Simulation summary

Crystal	Space group	Case	Functional	Remark	Result
reaction Si3H8* → SiH3SiH2SiH2* + H* on Si-terminated MnP-type RhSi(011) (axes b < a < c) precovered with 4.4 PF3 per nm²	-	1.58 nm² cell	rev-vdW-DF2	this method missed its lab check on clean surfaces' barriers; the saddle has no imaginary mode on a rigid slab; any barrier to entering the layer is left out	transition-state energy relative to the gas-phase reactant -0.35 eV
SiO2(101) (α-cristobalite, 4.9 single silanols/nm²)	-	reaction Ga-O-H* + InMe3 → Ga-O-InMe2* + CH4 (next cycle's ligand exchange; following O-H* + GaMe3 → O-GaMe2* + CH4 and then O-GaMe2* + H2O → O-GaMe(OH)* + CH4 and then O-GaMe(OH)* + H2O → O-Ga(OH)2* + CH4; the grafted Ga is bonded to one O and one OH of the surface), 1.63 nm² cell	transition-state theory on r2SCAN+rVV10	this method missed its lab check on barriers; the reference surface relaxed to a lower form; the starting fragment isn't quite the equation's	log10(k/s⁻¹) from the adsorbed state at 100 °C 9.0; log10(k/s⁻¹) from the adsorbed state at 200 °C 9.8; log10(k/s⁻¹) from the adsorbed state at 300 °C 10.4; log10(k/s⁻¹) from the adsorbed state at 400 °C 10.7
ZnInGaO4	R3m	interstitial F, ordered model, charge -1, no free-carrier scattering, 1e20 defects/cm³, 300 K, relaxation-time approximation	r2SCAN + T-matrix and Boltzmann transport	this method missed its lab check on dopants that give free carriers; the defect's scattering is probably a little low; the real, disordered material conducts heat much less well	MFP below which phonons contribute 50% of the lattice thermal conductivity 200 nm
clean (110)-oriented GaAs surface	-	F atom (bonded to C; 3.6 Å above the adsorbate-free surface's top heavy atom; one of 3 alike) of intact adsorbed hexafluoroacetylacetone (enol), coverage 0.74 per nm²	HSE06 ΔSCF on r2SCAN+rVV10 geometries	its lab check passed, but had no case like this	F 1s BE (vs. E_vac of the adsorbate-free surface, one-point calibration to experiment) 692.27 eV
interstitial N at the coincidence interface of RuAl(110) with O-terminated α-quartz SiO2(0001)	-	most stable site, one solute atom per 1.26 nm², matched at 10:6 surface cells, rotated by 0°, SiO2 strained by 1.1% and -1%	r2SCAN meta-GGA	an idealized interface, with no sites tried inside the SiO2; the partner has distorted; may not be fully relaxed; the host has moments that may be an artifact; the interface was relaxed in a higher electronic state	closest N-Al separation at the solute atom 1.87 Å; closest N-Ru separation at the solute atom 2.00 Å; N solute charge from Bader analysis -1.79 e; Voronoi volume of the N solute 12.0 Å³
bare Cu(111)	-	C atom (in CO; bonded to O, and to 3 Cu of the surface; one of 2 alike) of the adsorbed product of the step W(CO)5* → W(CO)4* + CO* (earlier: W(CO)6 dissociates at its bond to CO), coverage 1.14 per nm²	r2SCAN ΔSCF on r2SCAN+rVV10 geometries	its lab check passed, but had no case like this; the product may have lower forms	BE(C 1s) relative to the Fermi edge with single-line experimental calibration 285.63 eV
a shorted capacitor of polar (Pca21) Hf0.5Zr0.5O2 (111) between Pt(111) electrodes	-	6 cation planes thick, ordered alloy, fcc Pt strained to fit the film, abrupt single-domain model, polarization counted from cubic fluorite, with 1/2 O removed for each outermost cation at its top interface, polarized toward the top interface	LDA on r2SCAN+rVV10 geometries	not checked against measurements; an electrode reconstructed	out-of-plane electric field in the film (negative when opposite to the polarization) -1.5 MV/cm
Rh growth on Rh(211) by thermal ALD with (1,3-cyclohexadiene)(ethylcyclopentadienyl)rhodium followed by CH3OH	-	doses: 10 Pa for 2 s then 100 Pa for 10 s, with 5 s purges, chd: 1,3-cyclohexadiene	a mean-field microkinetic model on RPBE//rev-vdW-DF2 (worse than guessing on published processes)	this model missed its lab check; every site acts as a step edge in the model; the precursor already loosens a ligand as it lands; the model has no sink for the precursor's carbon, so any that stays limits growth; no growth of Rh, with solid C favoured; that may be false, as this functional puts deposition too far uphill; a gap in growth may be false, as a full layer can jam in the model	net areal density of Rh atoms added per cycle at 100 °C 0.00 atoms/nm²
HfO2	Pca21	Ta on Hf's site next to Zr on Hf's site, charge 0, spin 1/2, about C1 symmetry, nucleus: Hf with 7 O at 2.04 to 2.24 Å, 3.5 Å from the atom with the most spin	PBEsol on HSE06 geometries	hardly checked against measurements for such a metal; the electron may be partly the host's own; the isotropic part lacks core polarization	isotropic hyperfine coupling constant of ¹⁷⁷Hf 9.64 MHz; ¹⁷⁷Hf dipolar HFC A_dip (A∥ = A_iso + 2A_dip) 0.30 MHz
alpha-alumina	-	Zr_Al, net spin 0 μB at charge +1 and 1 μB at charge 0	DD-r2SCAN	such values missed their lab check	emission FWHM at 0 K for hole capture in charge state 0 0.75 eV
reaction Ru(cymene)* → Ru* + cymene* on Ru(10-15)	-	cymene: p-cymene	harmonic transition-state theory on rev-vdW-DF2	this method missed its lab check on barriers; an adsorbate's ring lies on the surface, and has nearly left its metal; DFT didn't follow the whole path; an earlier saddle may be higher	log10(k_f/s⁻¹) at 200 °C 0.2; log10(k_f/s⁻¹) at 300 °C 2.6; log10(k_f/s⁻¹) at 400 °C 4.3
3C-SiC:Be (F-43m, [Be] = 3.0×10²¹ cm⁻³, 6.25% of Si sites)	-	periodic array of neutral dopants, at the undoped r2SCAN lattice, site symmetry -43m, no spin-orbit coupling	LAK on r2SCAN geometries	not checked against measurements; another form is close in energy, and other methods may prefer it	percentage contribution of beryllium to the conduction band minimum (CBM) 1.2 %; minority-minus-majority spin splitting of the conduction band minimum (CBM) -0.002 eV
isolated niobium adatom on an unsupported 2H-MoS2 monolayer	-	-	dielectric-dependent range-separated hybrid r2SCAN	such values missed their lab check	(2+/+) charge transition level above the VBM 0.42 eV; (2+/+) charge transition level below the CBM 2.34 eV; Fermi-level position of the +2/+1 charge-state transition, with the vacuum level as zero -6.24 eV
unpassivated, adsorbate-free Ge(001) surface, 2×1	-	neutral N atom on Ge's site, 1.28 nm² cell	RPBE//r2SCAN+rVV10	r2SCAN+rVV10 missed its lab check	segregation energy from the ninth to the top atomic layer, negative if favourable -1.60 eV; segregation energy from layer 9 to layer 2, negative if favorable -0.92 eV; segregation energy to the 3rd atomic layer from the 9th, under a dimer row (negative = energetically favored) -1.12 eV; energy of the atom in the fourth layer between the dimer rows relative to the ninth layer 0.04 eV; E_seg, 9th → 4th layer, under a dimer row (negative if favorable) -0.78 eV; ΔE(9→6), negative when favorable -0.11 eV
Si0.5Ge0.5(100)-(2×1):H (one H bonded to each dimer atom)	-	band of the skeletal bend at N bonded to two C and Hf (mixed with the skeletal bend at Hf bonded to three N and Si; 3 modes per cell) at the reacting site after the step Si-H* + Hf(NEtMe)4 → Si-Hf(NEtMe)3* + HNEtMe, 1.2 nm² cell	DFT (PBEsol)	not checked against measurements; one random arrangement of the alloy; the product may have lower forms	integrated IR absorption intensity per cell, polarised along the surface normal 10 km/mol
amorphous InGaO_x (In/Ga = 1/5)	-	Ga atom (bonded to 5 O at 1.86 to 2.03 Å), defect-free, quenched sample 8	HSE06 on r2SCAN geometries	such values missed their lab check; a learned potential made the glass; the sign means little, as η is near 1	quadrupole interaction constant C_Q of the ⁷¹Ga nucleus 11.9 MHz
the reaction C2H6* → 2 CH3* on Al/Cu-terminated θ-CuAl2(101)	-	-	optB88-vdW//rev-vdW-DF2	the same calculation in rev-vdW-DF2 missed its lab check	energy barrier for the surface reaction from the adsorbed initial state 2.41 eV; transition-state energy relative to the gas-phase reactant 2.15 eV
polar Pca2₁ phase of ZrO2 with 12.5 cat.% Y and compensating vacancies on 3.12% of O sites	-	(001) film at +2% biaxial strain, one quasi-random Zr28Y4O62 cell	r2SCAN+rVV10	a more distorted form of the stress-free polar phase is lower	average bond distance of Zr to its bonded neighbors 2.149 Å
amorphous Ga2O3	-	O atom (bonded to 3 Ga at 1.83 to 2.08 Å), defect-free, quenched sample 8	HSE06 on r2SCAN geometries	such values missed their lab check; a learned potential made the glass; the sign means little, as η is near 1	NQCC C_Q for ¹⁷O -5.42 MHz
alpha-bismuth selenide	-	B_i, in the growth that favours it most, with chemical potentials relative to the elements of -0.02 eV for B	r2SCAN+rVV10 with HSE06 band edges + a hydrogenic model with r2SCAN's band mass	a lower state may be missing; not checked against measurements	formation energy E_f of the defect with charge 0 for a Fermi level at the top of the valence band 1.99 eV
Si,Sn-codoped polar orthorhombic HfO2 (Pca2₁) with 6.25% Si and 6.25% Sn on the cation sites	-	stress-free, one quasi-random Hf28Si2Sn2O64 cell, single domain, axis 1 the long one and 3 along the polarization as counted from fluorite	DFT-LDA	not checked against measurements; the polar phase is strongly distorted	e33 -2.12 C/m²; e31 -1.91 C/m²; e32 -1.17 C/m²; e15 -0.30 C/m²; e24 0.97 C/m²
ruthenium aluminide (RuAl)	Pm-3m	randomly distributed substitutional P on Al sites, 11.8 per 100 lattice sites, or 24% of the Al sites	DFT (PBEsol)	-	RMS atomic displacement from lattice sites 0.12 Å; ε₁,max over all cells, relative to the perfect crystal at equal volume, ±2 points 0.4 %
clean c-TaN(100) with a distorted structure	-	surface Ta atom (bonded to 5 N, and to O of the adsorbate; 0.4 Å below the adsorbate-free surface's top heavy atom) beside intact adsorbed OH, coverage 0.65 per nm²	r2SCAN ΔSCF on r2SCAN+rVV10 geometries	its lab check passed, but had no case like this; the thin slab distorts; the surface is metastable, as it has a lower form; the slab is probably too thin, so it may be 0.4 eV off	Ta 4f7/2 binding energy shift relative to the substrate peak 0.29 eV; initial-state component of the Ta 4f7/2 binding energy shift with respect to the substrate line 0.04 eV; final-state contribution to the Ta 4f7/2 core-level shift relative to the substrate peak 0.25 eV
interstitial O near the Al2O3/Ga-terminated GaAs(001) interface	-	0.5 Å into the GaAs from interface 2, the lower cation-terminated (001) face of GaAs against Al2O3, bonded to 1 As + 1 Ga at charge 0, bonded to 1 Al + 2 Ga at charge -2	TASK	one site in one model; shallow levels aren't counted; its depth differs with its charge	lowest-energy charge state with the Fermi level at the GaAs valence band edge 0.00 e; stable charge state at the CBM of GaAs -2 e
zinc-blende indium phosphide	F-43m	(Cd_In–Si_In) defect complex, charge 0, Cs symmetry, local vibrational mode: the 8th highest of 8 found about its light atoms, in a phonon gap	r2SCAN meta-GGA	its lab check passed, but had no case like this; further local modes may be missing	harmonic vibrational frequency 201 1/cm; harmonic frequency with the defect's ²⁸Si replaced by ³⁰Si 200 1/cm
zinc-blende boron nitride	-	(Mg_B–H_i) defect complex, in its lowest form at each charge	DD-r2SCAN	not checked against measurements	lowest principal elastic dipole moment at charge +1 and E_F = E_v (positive sign: defect expands the lattice) 29.0 eV; second-largest principal value of the elastic dipole tensor P_ij at q = +1 with the Fermi level at the valence band edge (positive sign for expansion) 29.8 eV; maximum principal elastic dipole, charge +1, E_F − E_VBM = 0 (positive for expansion) 34.8 eV
gas-phase ligand-exchange reaction ZrF4 + TiCl4 → ZrClF3 + TiCl3F	-	-	ωB97X-D3(BJ)	-	length of the new zirconium–chlorine bond in the first reaction product 2.34 Å; Mayer bond order of the new Zr-Cl bond in the first product 1.04; Hirshfeld atomic charge of zirconium in product 1 0.96 e; Ti-F bond length in the second product (bond formed by the reaction) 1.73 Å; Mayer bond order of the second product's new titanium–fluorine bond 1.03; q_Hirshfeld(Ti) in product 2 0.52 e
Zn-doped GaAlAs2 (P-4m2, 6.25% of Ga sites substituted, 6.8×10²⁰ cm⁻³)	-	ordered alloy, periodic array of neutral dopants, at the undoped r2SCAN lattice, no spin-orbit coupling	r2SCAN meta-GGA	not checked against measurements	energy separation of the Γ valley from the lowest conduction band minimum in the undoped crystal 0.074 eV; doping shift ΔE_Γ − ΔE_c of the CB valley at Γ relative to the band edge 0.011 eV; energy of the conduction valley at 0.94 along Γ→M above the CBM, undoped host 0.304 eV; Δ(E_valley − E_CBM) on doping for the conduction valley at fraction 0.94 from Γ toward M -0.009 eV
substitutional Ga on an Al site near the amorphous Al2O3/amorphous InGa3Zn2O8 interface	-	4.8 Å into the amorphous Al2O3 from interface 2, at a site bonded to 5 O, Fermi level at the VBM of amorphous InGa3Zn2O8, against α-Ga and fcc Al	HSE06 hybrid DFT	one site in one model; a hybrid's energy for a metal is a doubtful reference; not checked against measurements	E^f (q = 0) 2.81 eV
gaseous RuO2I	-	name: iododioxoruthenium	binary-encounter-Bethe (BEB) theory on G0W0 levels//ωB97X-D3(BJ)	not checked against measurements	ionization rate constant K_iz for Maxwellian electrons at T_e = 2 eV 3.6e-16 m³/s; ionization rate constant K_iz for Maxwellian electrons at T_e = 3 eV 2.9e-15 m³/s; ionization rate constant K_iz for Maxwellian electrons at T_e = 5 eV 1.9e-14 m³/s; ionization rate constant K_iz for Maxwellian electrons at T_e = 10 eV 9.2e-14 m³/s
ordered Hf0.5Zr0.5O2	Pc	(Sc_Hf–V_O) defect complex, an ordered alloy, in its lowest form at each charge	HSE06 hybrid DFT	the supercell may bias an open shell's anisotropy; not checked against measurements	change in defect formation energy at -1.5% volumetric strain under hydrostatic deformation, charge state 0 -15 meV; change in defect formation energy at +1.5% volumetric strain under hydrostatic deformation, charge state 0 7 meV; E_form(ε_biax = -2%) − E_form(ε_biax = 0), (001) plane, q = 0 -119 meV; E_form(ε_biax = +2%) − E_form(ε_biax = 0), (001) plane, q = 0 43 meV; ΔE^f (q = 0, σ ∥ [100], ε = -1%) -27 meV; ΔE^f (q = 0, σ ∥ [100], ε = +1%) 21 meV
(0001) surface of β-Si3N4 with NH2 and NH coverages of 6.0 and 6.0 nm⁻²	-	Ni atom (in C5H5Ni; bonded to 2 C, and to 3 N of the surface) of the adsorbed product of the step N-H* + NiCp2 → N-Ni(C5H5)* + CpH, coverage 0.67 per nm²	r2SCAN on r2SCAN+rVV10 geometries	the product may have lower forms; less sure, as electrons probably drifted into a level that the hole pulls down	Bader charge of Ni with the core hole (hole charge included) 0.84 e; increase in the adsorbate's Bader electron population with the core hole (an overestimate of the charge transfer) 0.50